Calculated properties

1. the aqueous cleavage of the Si-O bond of Si(OH)2F-OSiH3 (a cluster model of SiO2) by F⁻, no further explicit waters, etchant at 1 mol/L, associative path: LC-ωPBE-D3(BJ)/SMD//B3LYP-D4 (remark: this method missed its lab check; with so few waters the barrier may be far off) Gibbs free energy of activation ΔG‡ at 25 °C for the greatest climb from the reactants or any previously reached minimum 74.8 kJ/mol, log10(k_Eyring/s⁻¹) per bond at 25 °C with 1 mol/L etchant -0.3
2. rutile TiO2 in P4_2/mnm, No. 136, iridium atom occupying a titanium lattice site (Ir_Ti), charge +1, spin 1, about D2h symmetry, nucleus: O with 3 Ti at 1.94 to 1.98 Å, 4.57 Å from the atom with the most spin, mean of 8 alike: r2SCAN on HSE06 geometries (remark: the sign means little, as η is near 1) quadrupolar coupling constant χ of oxygen-17 1.21 MHz
3. reaction Pt(CH3)2(CO)2* → Pt(CH3)(CO)2* + CH3* on Si-terminated PtSi(011) (axes b < a < c) precovered with 2.5 H per nm², 1.58 nm² cell: harmonic transition-state theory on r2SCAN+rVV10//rev-vdW-DF2 (remark: the same calculation in rev-vdW-DF2 missed its lab check on clean surfaces' barriers; may be too fast, as any rise to the separated fragments isn't counted) log10 of the unblocked reaction probability per gas-surface encounter at 300 °C (no blocking by the layer) 0.0
4. amorphous Ga-Zn oxide (Ga:Zn = 1:1), Zn atom (bonded to 5 O and 1 H; to 4 O without the defect; 1.80 Å from the defect) at interstitial H (charge -1; as H on metal; nearest metals Zn at 1.6 Å, Zn at 1.8 Å, Ga at 3.1 Å, Ga at 3.2 Å and Zn at 3.3 Å): LAK on r2SCAN geometries (remark: such values missed their lab check; a learned potential made the glass; usually not the lowest form at this charge) C_Q (e²qQ/h) of ⁶⁷Zn -18.9 MHz
5. amorphous In-Ga-O with In:Ga = 1:2, O atom (bonded to 2 In and 2 Ga at 1.88 to 2.31 Å), defect-free, quenched sample 3: LAK on r2SCAN geometries (remark: such values missed their lab check; a learned potential made the glass) nuclear quadrupole coupling constant C_Q of ¹⁷O 2.76 MHz
6. H at an interstitial site in amorphous In-Si-Zn oxide (In:Si:Zn = 3:1:2 at. ratio), charge 0, with H bonded to Zn at 1.73 Å, Zn at 1.87 Å, and 2.19 Å from the nearest O: r²SCAN (remark: a learned potential made the glass) Bader atomic charge of H -0.13 e
7. Sc(Me-amd)Cp2 adsorbed on Al/Sc-terminated Al3Sc(111) precovered with 6.9 CH3 per nm², 2.03 nm² cell, Me-amd: N,N'-dimethylacetamidinate: rev-vdW-DF2 (remark: this method missed its lab check on clean surfaces) E_ads (negative if bound) -0.68 eV
8. amorphous In-Ga oxide (In:Ga = 1:1), Ga atom (bonded to 4 O; to 5 O without the defect; 2.18 Å from the defect) at an O vacancy (charge +2; the missing O was bonded to 3 In and 1 Ga; nearest metals In at 2.1 Å, Ga at 2.2 Å, In at 2.3 Å, In at 2.6 Å and Ga at 3.4 Å): r²SCAN (remark: not checked against measurements; a learned potential made the glass; without the cell's charged background, about 0.2 eV higher per unit of positive charge; with the core hole its sign may differ) initial-state contribution to the Ga 1s binding energy shift from the average over Ga atoms in the defect-free film 0.07 eV, initial-state Ga 1s core-level binding energy shift relative to the same atom in the defect-free structure 0.29 eV
9. Si(100)-(2×1), with one F on each dimer atom, etch step (*Ge)(*Si)(*SiF)SiF + F2(g) → (*Si)(*SiF)SiF2 + *GeF (F2 breaking the Si-Ge back bond; Ge in place of one of the site's Si neighbours), 1.18 nm² cell: r2SCAN+rVV10 new Si-F bond length in the product 1.59 angstrom, new Ge-F bond length in the product 1.83 angstrom
10. substitutional Mo on Si sites at the (114)[1-10] symmetric tilt grain boundary of C11b-WSi2, one solute atom per 0.82 nm²: r²SCAN (remark: not checked against measurements) minimum segregation energy over all sites, relative to a substitutional site in bulk WSi2 (negative if bound) -3.20 eV
11. bixbyite In2O3 in Ia-3, N on O's site next to Zn on In's site, charge +3, C1 symmetry, local vibrational mode: the 3rd highest of 3: r²SCAN normalized kinetic energy distribution (KED) weight in the mode for a neighboring O atom 1.35 Å away from the defect's N 0.40, normalized kinetic energy distribution (KED) weight in the mode for a neighboring O atom 1.34 Å away from the defect's N 0.37, mode kinetic energy fraction on the defect N 0.19
12. amorphous Ga-Zn oxide (Ga:Zn = 2:1), Ga atom (neighbours O at 1.83, 1.87 and 1.89 Å; nearest metal Zn at 2.75 Å; 1.82 Å from the defect) with the most spin in its sphere at an O vacancy (charge +1; the missing O was bonded to 2 Ga and 1 Zn; nearest metals Ga at 1.8 Å, Zn at 1.9 Å, Ga at 2.2 Å, Ga at 2.7 Å and Zn at 3.3 Å): HSE06 on r2SCAN geometries (remark: not checked against measurements; a learned potential made the glass; this method's Ga and In couplings were 30 to 70% too small in two measured radicals; the isotropic part lacks core polarization; this form is never the stable one in HSE06) isotropic ⁶⁹Ga hyperfine interaction A_iso 2250 MHz, ⁶⁹Ga hyperfine tensor eigenvalue closest to zero 2168 MHz, ⁶⁹Ga hyperfine principal value (intermediate in magnitude) 2172 MHz, largest-magnitude ⁶⁹Ga A-tensor principal component 2409 MHz
13. amorphous Ga-Zn-O with Ga:Zn = 5:1, O atom (neighbours Ga at 1.85 Å (which has 4 O), Ga at 1.88 Å (3 O), Zn at 2.18 Å (5 O); 2.71 Å from the defect) at an O vacancy (charge 0; the missing O was bonded to 3 Ga; nearest metals Ga at 1.5 Å, Ga at 1.9 Å, Ga at 2.5 Å, Ga at 3.1 Å and Ga at 3.5 Å): r2SCAN with half a core hole (remark: such values missed their lab check; a learned potential made the glass) ΔE_onset (O K-edge XAS, relative to the same atom without the defect) -0.77 eV, ΔE_centroid (O K-edge XAS, relative to the same atom without the defect) -0.37 eV
14. HfO2, recoiling O atom, monoclinic baddeleyite structure, axes a < b < c, β = 99°, bonded to 4 Hf, 192-atom cell at 0 K, kicked about 3° off the line of one of its bonds, away from that neighbour, 43° from pointing at a bonded neighbour, 129° from the c axis, on a line that passes 0.9 Å from the O atom 3.7 Å ahead, one trajectory after a recoil of 35.7 eV: r2SCAN molecular dynamics recoil atom kinetic energy after 27.46 fs 16.57 eV, recoil atom kinetic energy after 42.23 fs 5.62 eV, recoil atom kinetic energy after 62.63 fs 3.58 eV, recoil atom kinetic energy after 93.58 fs 0.40 eV, recoil atom kinetic energy after 140.97 fs 0.28 eV, recoil atom kinetic energy after 208.14 fs 0.41 eV
15. a free-standing (112) film of 8 cation layers cut from tetragonal (P42/nmc) Hf0.5Zr0.5O2, indexed on a 3.6 × 3.6 × 5.2 Å cell, Hf and Zr in alternate planes, with 1 HCl taken up on each face per 37 Å² cell: r2SCAN+rVV10 (remark: the same calculation in HSE06 missed its lab check; it may have no barrier to the lower form; sensitive to the arrangement of H; only metastable; the k-mesh can miss a band edge) ionization energy (IE) from the bulk VBM to the higher of the two faces' vacuum levels 8.96 eV, bulk-based ionization potential (IP) of the surface with lower E_vac 8.82 eV
16. SnO2 (tetragonal, P42/mnm) with 4.17% V occupancy of the Sn site (1.1×10²¹ cm⁻³), periodic array of neutral dopants, at the undoped r2SCAN lattice, no spin-orbit coupling: HSE06 on r2SCAN geometries (remark: not checked against measurements) V character of the CBM 0.7 %, conduction-band-edge spin splitting ΔE_c (minority − majority) 0.003 eV